rev-vdW-DF2//r²SCAN+rVV10 run on hydroxylated α-cristobalite SiO2(101) (4.9 OH/nm², single silanols), etch step (*O)Si(OH)3 + HCOOH(g) → *OH + Si(OCHO)(OH)3(g) (HCOOH breaking the last Si-O back bond; once the site has reacted with 2 H2O), cell area 1.63 nm² (remark: r2SCAN+rVV10 missed its lab check on barriers) finished: activation energy E_a with respect to the adsorbed reactant state = 1.78 eV, ΔE‡ measured from the separated reactants = 0.95 eV, reverse activation barrier with respect to the adsorbed final state = 1.26 eV, effective barrier (largest energy rise from an earlier to a later state along the pathway, including desorption) = 1.78 eV
ωB97M-V//r²SCAN+rVV10 with a CCSD(T) cluster correction run on β-Si3N4(10-10) substrate with reactive-site densities of 4.5 NH2/nm² and 4.5 NH/nm², reaction NH2* + HCOOH → O2CH* + NH3 (surface group's replacement), 1.32 nm² supercell (remark: not checked against measurements; a barrierless path may exist) finished: energy barrier measured from the adsorbed state = 0.99 eV, apparent barrier referenced to separated reactants = 0.20 eV, E_b,rev referenced to the adsorbed products = 1.16 eV
ωB97M-V//r²SCAN+rVV10 with a CCSD(T) cluster correction run on Si(100)-(2×1) passivated with one F per dimer atom (two per dimer), etch step (*Ge)(*Si)SiF2 + HF(g) → (*Si)SiF3 + *GeH (HF breaking the Si-Ge back bond; once the site has reacted with 1 F2; Ge in place of one of the site's Si neighbours), 1.18 nm² supercell (remark: r2SCAN+rVV10 missed its lab check on barriers) finished: energy barrier from the adsorbed state = 1.66 eV, energy of the TS referenced to the separated reactants = 1.35 eV, reverse activation energy = 2.47 eV, overall barrier height, max(E_j − E_i) for state j after state i = 1.66 eV
rev-vdW-DF2//r²SCAN+rVV10 run on otherwise uncovered Si(001)-2×1 surface, one Ga atom buried just below the reacting site, reaction H* + H* → H2(g) (recombinative desorption) at neighbouring atoms of two dimers in one row (Si-H and Si-H), 2.36 nm² supercell (remark: r2SCAN+rVV10 missed its lab check on barriers; a bare dimer is flat rather than buckled in some state) finished: activation energy = 1.91 eV, E_b,rev referenced to the adsorbed products = 0.02 eV